First-principles data

RPBE on rescaled rev-vdW-DF2 geometries predicts that near-surface diffusion of O deeper into Al/Ir-terminated IrAl(110) (5.9 at./nm² of adsorbed O (3 per simulation cell), surface-to-subsurface migration of the weakest-bound atom between its most stable sites, final depth up to 2.15 Å, others as surface spectators) (remark: not checked against measurements; the saddle leads to a state with another adatom moved) has an overall barrier (without zero-point energy) of 2.78 eV. rev-vdW-DF2 gives the reaction Ir(MeCp)(chd)* → Ir(cyclo[CH2CHCHCHCHCH])(MeCp)* + H* on Ir(111) precovered with 5.6 CO per nm² (1.61 nm² cell, chd: 1,3-cyclohexadiene) a C-H distance in the transition state (breaking bond) of 1.45 Å, a magnitude of the transition state's imaginary frequency (rigid slab) of 500 cm-1, a net Bader charge on the adsorbate in the transition state of 0.67 e and a zero-point correction to the forward barrier of -0.11 eV. HSE06 predicts that interstitial O near the interface of Al2O3 on Ga-terminated GaAs(001) (8.1 Å into the GaAs from interface 2, the lower cation-terminated (001) face of GaAs against Al2O3, bonded to 1 As + 1 Ga at charge 0, bonded to 4 Ga at charge -2) (remark: one site in one model; one charge is only metastable; this method missed its lab check; includes rebonding) has a mass-weighted displacement ΔQ between the charge states (0/-1) of 13.1 amu^½ Å. binary-encounter-Bethe (BEB) theory on G0W0 levels//ωB97X-D3(BJ) gives gaseous tBuCHO (name: 2,2-dimethylpropanal) (remark: not checked against measurements) a total electron-impact ionization cross section at 70 eV of 14.9 Å², a total electron-impact ionization cross section at 100 eV of 14.6 Å², a total electron-impact ionization cross section at 200 eV of 11.8 Å², a total electron-impact ionization cross section at 500 eV of 6.99 Å² and a total electron-impact ionization cross section at 1000 eV of 4.25 Å². RPBE//rev-vdW-DF2 predicts that HCOOH* decomposition to COOH* and H* on the (10-15) face of ruthenium carrying 1.8 acetylacetonate groups per square nanometer (1.69 nm² cell, acac: acetylacetonate) (remark: the saddle is mainly another motion than the bond's breaking) has an activation barrier from the adsorbed reactant of 0.10 eV and a reverse activation barrier from the separately adsorbed products of 0.93 eV. HSE06 gives a near-interface O vacancy with incorporated H in the GeO2/Ge(001) stack (within non-crystalline GeO2, 0.4 Å from interface no. 1) (remark: one site in one model; the passivant doesn't stay bonded at the defect) a net spin moment (charge state +2) of 1 μB, a length of the H atom's shortest bond, to O (charge state +2) of 0.980 Å, an intrinsic atomic orbital (IAO) charge of the H atom (charge state +2) of 0.41 e and a largest Hirshfeld spin of one atom, on Ge (charge state +2) of 0.47 μB. r2SCAN with a full core hole gives an O atom (neighbours Ga at 1.83 Å (which has 4 O), Ga at 1.92 Å (4 O), Ga at 1.96 Å (5 O), Zn at 2.39 Å (5 O); 3.71 Å from the defect) at an O vacancy (charge +2; the missing O was bonded to 3 Ga; nearest metals Ga at 1.9 Å, Ga at 2.6 Å, Ga at 2.8 Å, Ga at 3.0 Å and Ga at 3.0 Å) in a-Ga-Zn-O (cation ratio Ga:Zn = 5:1) (broadened by 1 eV, energy scale aligned to the experimental peak of ZnO) (remark: not checked against measurements; a learned potential made the glass; includes a lasting rearrangement of the glass) a peak cross-section of the O K-edge absorption (1st of 4 peaks) of 0.95 Mb, a peak cross-section of the O K-edge absorption (2nd of 4 peaks) of 1.25 Mb, a peak cross-section of the O K-edge absorption (3rd of 4 peaks) of 1.02 Mb and a peak cross-section of the O K-edge absorption (4th of 4 peaks) of 0.38 Mb. PBE0-D3(BJ)/SMD//B3LYP-D4 gives the aqueous oxidation of the Ge-Ge bond of Ge(OGeH3)3-GeH3 (a cluster model of germanium under its native oxide) by H2O2 (explicit solvation by 3 extra waters, 1 molar etchant, oxidation in more than one elementary step) (remark: this method missed its lab check) a Gibbs energy of the reactant complex relative to the separated reactants (25 °C) of 13.0 kJ/mol, a Gibbs energy of the intermediate relative to the separated reactants (adduct, 25 °C) of 79.4 kJ/mol, a Gibbs energy of the second transition state relative to the separated reactants (Ge-O forms, Ge-Ge breaks, O-O breaks and H transfer, 25 °C) of 108.9 kJ/mol and a Gibbs energy of the product complex relative to the separated reactants (25 °C) of -342.2 kJ/mol. RPBE on rescaled r2SCAN geometries predicts that a free-standing 0.7 nm thick (110) film of Nb (Im-3m) (3 atomic layers, with 6.4 F atoms/nm² adsorbed in an ordered layer on the top face) (remark: not checked against measurements) has an adsorption energy per F atom (against ½ F2, negative if bound, without zero-point energy) of -4.39 eV. G0W0@ωB97X-D3(BJ)//ωB97X-D3(BJ) gives gaseous Mo(cod) (name: (1,5-cyclooctadiene)molybdenum) (remark: not checked against measurements) a binding energy of occupied level 1 (counted from the highest, with levels of like energy grouped) of 6.4 eV, a binding energy of occupied level 2 (counted from the highest, with levels of like energy grouped) of 6.9 eV, a binding energy of occupied level 3 (counted from the highest, with levels of like energy grouped) of 7.0 eV, a binding energy of occupied level 4 (counted from the highest, with levels of like energy grouped) of 7.1 eV, a binding energy of occupied level 5 (counted from the highest, with levels of like energy grouped) of 7.5 eV and a binding energy of occupied level 6 (counted from the highest, with levels of like energy grouped) of 8.7 eV. r2SCAN+rVV10 gives a neutral Sc atom on Al's site in pristine (11-20) facet of AlN (calculated in a cell of 1.07 square nanometers) (remark: its k-points omit Γ, so the gap may be too wide) a highest occupied level of the slab (with Sc in the fifth atomic layer, relative to vacuum) of -6.10 eV and a lowest unoccupied level of the slab (with Sc in the fifth atomic layer, relative to vacuum) of -2.06 eV. r2SCAN+rVV10 gives the etch step (*As)2(*Br)2InBr → the surface without it + InBr3(g) (InBr3 leaving; once the site has reacted with 3 Br2) on In0.5Ga0.5As (110) surface, no adsorbates (simulation cell with a 1.46 nm² cross-section parallel to the surface) (remark: not checked against measurements; the alloy is an ordered stand-in; the products lie above the transition state; the saddle covers only part of the step) an activation barrier of 0.70 eV and an overall barrier (largest rise from any state to a later one, desorption included) of 1.53 eV. r2SCAN predicts that chlorine incorporated in place of oxygen in an amorphous In-Zn-O network (In-to-Zn ratio of 2 to 1) (in place of an O atom that was bonded to four In atoms at 2.07, 2.15, 2.23 and 2.52 Å) (remark: a learned potential made the glass; not checked against measurements; one site in one model; includes a lasting rearrangement of the glass) has a Fermi level, counted upwards from the conduction band minimum, at which the ion takes two electrons and parts into a neutral O vacancy and a distant ion (charge +1) of 0.90 eV. ωB97M-V/C-PCM//B3LYP-D4 with no outer waters and a literature proton hydration energy predicts that the aqueous equilibrium [Y(C6H4O2)(H2O)7]⁺ ⇌ [Y(C6H4O2)(OH)(H2O)5] + H2O + H⁺ (ligand, in any protonation state: catecholate) (remark: the same calculation in ωB97M-V/SMD missed its lab check) has a pKa at 25 °C of 7.2. transition-state theory on r2SCAN+rVV10 gives an individual Pt adatom on a bare (-111)-oriented monoclinic HfO2 substrate (remark: this method missed its lab check on barriers; the adatom is metastable, as it's lower once it enters or rearranges the surface) a rate per path of hopping in the easiest direction (25 °C) of 0.0050 s⁻¹, a rate per path of hopping in the easiest direction (100 °C) of 5.6 s⁻¹, a rate per path of hopping in the easiest direction (250 °C) of 17000 s⁻¹ and a rate per path of hopping in the easiest direction (400 °C) of 1.4e+06 s⁻¹. PBE0-D3(BJ)/SMD//B3LYP-D4 with no outer waters and a literature proton hydration energy gives the acid dissociation [Fe(C2H7NO)(H2O)4]²⁺ ⇌ [Fe(C2H7NO)(OH)(H2O)2]⁺ + H2O + H⁺ in water (ligand, in any protonation state: ethanolamine) (remark: the same calculation in ωB97M-V/SMD missed its lab check; the method's mean absolute error on like measurements is 4.1 log units) a pKa at 25 °C of 9.4. r2SCAN gives an O atom (bonded to 1 In and 2 Ga; 3.93 Å from the defect) at interstitial H (charge -1; as a hydroxyl; nearest metals Ga at 2.4 Å, Ga at 2.5 Å, In at 2.6 Å, Ga at 3.0 Å and Ga at 3.1 Å) in a-In-Ga-O (cation ratio In:Ga = 1:5) (remark: not checked against measurements; a learned potential made the glass; metals trap two of the electrons, and in HSE06 such forms are almost never as stable as charge +1; without the cell's charged background, about 0.2 eV higher per unit of positive charge; with the core hole its sign may differ) an initial-state O 1s binding-energy shift (relative to its element's mean in the defect-free film) of -0.04 eV and an initial-state O 1s binding-energy shift (relative to the same atom without the defect) of 0.00 eV. RPBE//rev-vdW-DF2 predicts that decomposition of SiH3N(CH3)2* to N(CH3)2* + SiH3* on C54-structured TiSi2(111) with Si termination and a precoverage of 4.4 CH3CH(CH3)O/nm² (1.36 nm² of surface per periodic cell) (remark: the surface itself rearranges; the layer rearranges into a lower form than its reference; an adsorbed state may be short-lived; it may split as it lands; the layer has a lower arrangement that the search missed; counts from the reactant's rearranged layer; the top may be too high, as its layer is in a higher form than the reactant's; the search may have missed a lower arrangement of the layer; the reactant is unbound in this method, so this means little) has an activation barrier from the adsorbed reactant of 4.14 eV. binary-encounter-Bethe (BEB) theory on G0W0 levels//ωB97X-D3(BJ) gives gaseous Sb(NH2) (name: amidoantimony) (remark: this method missed its lab check; a ground state's spin is unsure) a peak total electron-impact ionization cross section of 8.12 Å². r2SCAN+rVV10 predicts that an O vacancy near the interface of SiO2 on the polar faces of 4H-SiC (3.1 Å into the amorphous SiO2 from interface 1, the Si face, (0001), of 4H-SiC against SiO2, total charge 0, reaction: Si-Si + a free H atom → Si• + H-Si, or a bridge of H) (remark: one path at one site in one model; not checked against measurements) has an energy of the transition state relative to the neutral site alone and a free H atom of 0.81 eV and an energy of the final state relative to the neutral site alone and a free H atom of -1.12 eV. RPBE on r2SCAN geometries gives Ti diffusing by the vacancy mechanism in NiSi2 (Fm-3m) (substitutional on the Ni site, paired with a Ni vacancy, chemical potentials limited by the elemental phases or spontaneous vacancy formation, competing compounds neglected) (remark: the same calculation in r2SCAN missed its lab check; an upper bound; diffusion in real samples may be far faster) an activation energy of diffusion with equilibrium vacancies (Ni-rich) of 3.37 eV and an activation energy of diffusion with equilibrium vacancies (Si-rich) of 2.43 eV. RPBE//rev-vdW-DF2 predicts that the reaction CH3CH(CH3)OH* → CH3C(CH3)OH* + H* on Mo(110) precovered with 2.3 (Cp) per nm² (1.75 nm² cell) (remark: any barrier to entering the layer is left out) has an energy of the transition state relative to the gas-phase reactant of 1.68 eV. HSE06 ΔSCF on r2SCAN geometries gives an In atom (with a share of the trapped electrons; neighbours O at 2.11, 2.11 and 2.24 Å; nearest metal In at 2.91 Å; 3.6 Å from the defect) at an O vacancy holding one H (charge -1; as H on metal; the missing O was bonded to 1 In and 2 Ga; nearest metals Ga at 1.9 Å, Ga at 1.9 Å, Zn at 3.0 Å, Ga at 3.1 Å and Ga at 3.2 Å) in amorphous In-Ga-Zn oxide (In:Ga:Zn = 1:2:1) (remark: not checked against measurements; a learned potential made the glass; it may ionize in a larger cell; metals trap two of the electrons, and in HSE06 such forms are almost never as stable as charge +1; includes a lasting rearrangement of the glass; without the cell's charged background, about 0.2 eV higher per unit of positive charge) a core-level In 3d binding-energy shift (relative to its element's mean in the defect-free film) of -0.87 eV. r2SCAN on HSE06 geometries predicts that Ag incorporated on the Si sublattice in zinc blende Si0.5Ge0.5 (an ordered alloy, charge -1, spin 1, about C3v symmetry, nucleus: Ge with 4 Si at 2.40 to 2.41 Å, 6.05 Å from the atom with the most spin, mean of 6 alike) (remark: the ground state is unsure; the isotropic part lacks core polarization) has an isotropic ⁷³Ge hyperfine coupling a of -5.90 MHz and an axial ⁷³Ge hyperfine coupling b (A∥ = a + 2b) of -0.98 MHz.